First-principles data

formula  system  theory  remark  0 K thermochemical limit for the reaction [eV]
gas-phase dissociative ionization e⁻ + MoO2Cl2(OMe2) → MoO2Cl(OMe2) + Cl⁺ + 2 e⁻  -  r²SCAN-D4//ωB97X-D3(BJ)  not checked against measurements  16.78
NbOCl⁻ + Cl dissociation channel of electron attachment to an isolated NbOCl2 molecule  -  r²SCAN-D4//ωB97X-D3(BJ)  not checked against measurements  3.25
gas-phase dissociative electron attachment e⁻ + PtMe3(OH) → PtMe3 + OH⁻  -  ωB97M-V//ωB97X-D3(BJ)  not checked against measurements  1.35
the gas-phase dissociative electron attachment e⁻ + SiI2 → SiI⁻ + I  -  r²SCAN-D4//ωB97X-D3(BJ)  not checked against measurements  1.22
gas-phase dissociative ionization e⁻ + GeF(dmamp) → GeF⁺ + dmamp + 2 e⁻  dmamp: 1-dimethylamino-2-methyl-2-propoxo  r²SCAN-D4//ωB97X-D3(BJ)  not checked against measurements  12.08
gas-phase dissociative ionization e⁻ + SiMe2(NHtBu) → SiMe(NHtBu)⁺ + CH3 + 2 e⁻  -  r²SCAN-D4//ωB97X-D3(BJ)  not checked against measurements  9.29
the gas-phase dissociative electron attachment e⁻ + MoOF → MoO + F⁻  -  ωB97M-V//ωB97X-D3(BJ)  not checked against measurements  2.68
electron-induced loss of a singly charged iodine cation from gas-phase MoCl3I leaving neutral MoCl3 and 2 free electrons  -  PBE0-D3(BJ)//ωB97X-D3(BJ)  not checked against measurements; includes a large, rough spin-orbit shift  12.56
PCl3⁻ + Cl dissociation channel of electron attachment to an isolated PCl4 molecule  -  r²SCAN-D4//ωB97X-D3(BJ)  not checked against measurements  -0.25
gas-phase dissociative electron attachment e⁻ + Ti(vinyl)Cl3 → TiCl3 + C2H3⁻  -  ωB97M-V//ωB97X-D3(BJ)  not checked against measurements; unsure, as CCSD(T) disagrees  1.70
gas-phase ion-pair formation e⁻ + SnMe3(CH2SiMe3) → SnMe2(CH2SiMe3)⁺ + CH3⁻ + e⁻  -  PBE0-D3(BJ)//ωB97X-D3(BJ)  not checked against measurements  8.89
electron-induced dipolar dissociation (DD) of an isolated CaI molecule into Ca⁺ and I⁻  -  B2GP-PLYP-D3(BJ)//ωB97X-D3(BJ)  not checked against measurements  5.96
gas-phase dissociative electron attachment e⁻ + TaCl(OEt) → Ta(OEt)⁻ + Cl  -  ωB97M-V//ωB97X-D3(BJ)  not checked against measurements; a ground state's spin is unsure; spin-contaminated  5.14
gas-phase dissociative ionization e⁻ + MoCl(OMe) → MoCl + OCH3⁺ (rearranged) + 2 e⁻  -  PBE0-D3(BJ)//ωB97X-D3(BJ)  not checked against measurements  10.77
gas-phase dissociative electron attachment e⁻ + Ir(CO)(NH3) → Ir(NH3)⁻ (as loosely held pieces) + CO  -  PBE0-D3(BJ)//ωB97X-D3(BJ)  not checked against measurements  2.88
gas-phase ion-pair formation e⁻ + GeMe2(tBu) → GeMe(tBu)⁺ + CH3⁻ + e⁻  -  B2GP-PLYP-D3(BJ)//ωB97X-D3(BJ)  not checked against measurements  9.53
the gas-phase dissociative electron attachment e⁻ + Zn(NHMe)2 → Zn(NHMe) + NHMe⁻  -  ωB97M-V//ωB97X-D3(BJ)  not checked against measurements  2.88
the gas-phase dissociative electron attachment e⁻ + c-C4H7F → C4H6F (SMILES F[C]1CCC1) + H⁻  parent molecule: fluorocyclobutane  PBE0-D3(BJ)//ωB97X-D3(BJ)  not checked against measurements  3.43
electron-attachment-induced cleavage of vapor-phase C2HF3 into neutral C2F3 and the atomic hydrogen anion  parent molecule: trifluoroethylene  B2GP-PLYP-D3(BJ)//ωB97X-D3(BJ)  not checked against measurements  4.47
the gas-phase dissociative ionization e⁻ + Cu(acac)(N2) → Cu(N2)⁺ + acac + 2 e⁻  acac: acetylacetonato  PBE0-D3(BJ)//ωB97X-D3(BJ)  not checked against measurements  10.94
gas-phase ion-pair formation e⁻ + CH2=CF → CF⁺ + CH2⁻ + e⁻  parent molecule: 1-fluorovinyl radical  CCSD(T)//ωB97X-D3(BJ)  not checked against measurements  13.72
gas-phase dissociative ionization e⁻ + Ru(CO)3(py) → Ru(CO)2(py) + CO⁺ + 2 e⁻  py: pyridine  r²SCAN-D4//ωB97X-D3(BJ)  not checked against measurements  15.79
gas-phase ion-pair formation e⁻ + AlH3(NCMe) → AlH3⁻ + MeCN⁺ + e⁻  NCMe: acetonitrile  r²SCAN-D4//ωB97X-D3(BJ)  not checked against measurements  12.08
gas-phase dissociative electron attachment e⁻ + ZrCp(NH2)3 → Zr(NH2)3 + Cp⁻  -  B2GP-PLYP-D3(BJ)//ωB97X-D3(BJ)  not checked against measurements  2.45
gas-phase ion-pair formation e⁻ + Mo(allyl)(CO)2 → Mo(CO)2⁺ + allyl⁻ + e⁻  -  r²SCAN-D4//ωB97X-D3(BJ)  not checked against measurements; a ground state's spin is unsure  9.80
electron-attachment-induced cleavage of vapor-phase SeO3 into neutral SeO2 and the atomic oxygen anion  -  PBE0-D3(BJ)//ωB97X-D3(BJ)  not checked against measurements  0.69
gas-phase ion-pair formation e⁻ + nPrNH2 → NH2CH2CH2⁺ (rearranged) + CH3⁻ + e⁻  parent molecule: propylamine  PBE0-D3(BJ)//ωB97X-D3(BJ)  not checked against measurements  9.04
gas-phase ion-pair formation e⁻ + SiCl2(OtBu) → SiCl(OtBu)⁺ + Cl⁻ + e⁻  -  r²SCAN-D4//ωB97X-D3(BJ)  not checked against measurements  7.87
gas-phase dissociative electron attachment e⁻ + CoMe(CO)3 → CoMe(CO)2⁻ + CO  -  ωB97M-V//ωB97X-D3(BJ)  not checked against measurements; the double hybrid and the other functionals disagree; a ground state's spin is unsure; spin-contaminated  -0.31
gas-phase dissociative ionization e⁻ + Ga(CH2SiMe3)Cl2 → Ga(CH2SiMe3)Cl⁺ + Cl + 2 e⁻  -  ωB97M-V//ωB97X-D3(BJ)  not checked against measurements  10.94
the gas-phase ion-pair formation e⁻ + IrO2(OH)2 → IrO(OH)2⁺ + O⁻ + e⁻  -  PBE0-D3(BJ)//ωB97X-D3(BJ)  not checked against measurements  11.06
the gas-phase dissociative electron attachment e⁻ + TiCl3(NEtMe) → TiCl2(NEtMe) + Cl⁻  -  r²SCAN-D4//ωB97X-D3(BJ)  not checked against measurements  0.84